Compound & Space group & Case & Functional & Remark & Result & measured \\
\hline
TiS & - & (10-10) film, about 8 Å thick, with Se for the outermost S & DFT (PBE) & - & nearest-neighbor distance averaged over all atoms 2.426 Å; distance between the outermost atomic planes 8.002 Å; nearest-neighbour separation between a substitutional atom and the host film 2.612 Å & - \\
ScSb$_3$Se$_2$Te$_4$ & Pm & - & r²SCAN+rVV10 & doubtful: it includes the strain energy of another functional's geometry & formation energy from the elements -0.55 eV atom⁻¹ & - \\
rock-salt PbTe & Fm-3m & substitutional Ge impurity at the Pb site (GePb), 1 in 16 & DFT (PBE) & - & calculated widest band gap in the vicinity of the Fermi level 0.792 eV; calculated ε(lowest unoccupied) − ε(highest occupied) 0.792 eV & undoped PbTe (Fm-3m): band gap 0.32 eV (298 K) \\
zinc-blende InAs & F-43m & neutral In vacancy defect (VIn), 32-atom cell & HSE06+D4 & doubtful: the moment doesn't fit the electron count, so bands are partly filled on this k-mesh & calculated ε(lowest unoccupied) − ε(highest occupied) 0.000 eV; total spin magnetic moment of the cell 0.750 μB; maximum atom-resolved spin moment 0.037 μB & - \\
MAX-phase Mo$_2$GaC & - & neutral Mo vacancy defect (VMo), 32-atom cell & DFT (PBEsol) & - & N(E) within ~0.4 eV of E$_F$ 0.535 states/eV per atom & - \\
WMoSe4 & P-6m2 & neutral O interstitial, 24-atom cell, from the pure elements & DFT (PBEsol) & doubtful: it includes the strain energy of another functional's geometry & E$_f$ 0.81 eV & - \\
Ge15Si & P3m1 & neutral Ge vacancy (site 3 of 15), 48-atom cell & DFT (PBE) & doubtful: the moment doesn't fit the electron count, so bands are partly filled on this k-mesh & total spin magnetic moment of the cell 0.667 μB; maximum atom-resolved spin moment 0.060 μB & - \\
LaCuAl$_3$ & I4mm & - & DFT (PBE) & - & N(E) within ~0.2 eV of E$_F$ 0.282 states/eV per atom & - \\
ordered Ga$_{0.5}$Al$_{0.5}$P & R3m & neutral Ga self-interstitial (Ga$_{i}$), 28-atom cell, from the pure elements & DFT (PBE) & - & E$_f$ 3.48 eV & - \\
TiPBr & - & 2D form & DFT (PBEsol) & - & calculated widest band gap in the vicinity of the Fermi level 1.253 eV; calculated ε(lowest unoccupied) − ε(highest occupied) 1.253 eV & - \\
Au$_2$SO$_4$ & Fddd & 2D form, 1 layer & r²SCAN+D3(BJ) & - & conduction band minimum below the vacuum level 3.87 eV & - \\
Bi$_2$Te$_3$ & - & 2D form & DFT (PBEsol) & - & directionally averaged hole effective mass (harmonic mean) 0.833 m₀ & - \\
rock-salt BaO(110) & Fm-3m & 9.8 Å film & HSE06@PBE & - & conduction band minimum below the vacuum level 1.09 eV & BaO (Fm-3m): electron affinity 1.3 eV \\
Ag$_3$AsO$_4$ & P-43n & substitutional Ge impurity at the As site (GeAs), 1 in 4 & DFT (PBEsol) & doubtful: it includes the strain energy of another functional's geometry & ΔE$_{sub}$ -0.90 eV & - \\
ordered SnS$_{1.5}$Se$_{0.5}$ & Cm & 2D form, 2 layers & PBE+D3 & doubtful & valence band maximum below the vacuum level 6.12 eV & - \\
ordered W$_{0.25}$Mo$_{0.75}$N & P-3m1 & neutral W vacancy defect (VW), 32-atom cell & DFT (PBEsol) & - & N(E) within ~0.4 eV of E$_F$ 0.387 states/eV per atom & - \\
ordered Ge$_{0.75}$Sn$_{0.25}$ & P-4m2 & substitutional Al impurity at the Ge site (AlGe) (next to 4 Ge), 16.7% Al & LAK & - & N(E) within ~0.4 eV of E$_F$ 0.331 states/eV per atom & - \\
ordered TiNiGe$_{0.5}$Si$_{0.5}$ & P2$_1$/m & - & MACE-MPA-0 (machine-learned potential) & without LO-TO splitting & highest-frequency Γ mode without LO–TO splitting 380 cm⁻¹ & - \\
CsRbPdBr$_5$Cl & Imm2 & - & HSE06 hybrid DFT & - & calculated electronic band gap 1.45 eV & - \\
Pt$_2$Si & I4/mmm & - & DFT (PBEsol) & - & N(E) within ~0.4 eV of E$_F$ 0.275 states/eV per atom & - \\
LiSr$_3$IrO$_6$ & R-3c & - & SCAN & - & N(E) within ~0.4 eV of E$_F$ 0.577 states/eV per atom; maximum atom-resolved spin moment 0.000 μB & - \\
WIrO4 & Cmmm & (100) surface, 13.2 Å film & r2SCAN meta-GGA & - & calculated electronic band gap 0.00 eV & - \\
4H-Ag(0001) & P6$_3$/mmc & 12.1 Å film & PET-OMAD-S (machine-learned potential) & - & surface energy σ 0.98 J/m² & Ag (Fm-3m): mean surface energy 1.14 J/m² (crystal-vapour) \\
NaMgF$_3$(001) & Pnma & 5.4 Å film & HSE06@PBE & - & calculated smallest direct gap 7.821 eV & - \\